DFT results

We ran RPBE on rescaled r²SCAN geometries on the Ti-P pair (Ti on Al's site and P on Al's site) in aluminum (Fm-3m) (supercell of 108 sites, pair distance 4.18 Å, ideal sites 3.99 Å apart, 4 shared host neighbours) (remark: the same calculation in r2SCAN missed its lab check on indium's pairs in Cu and Ag) and found that its Eb (positive if bound) is 0.122 eV.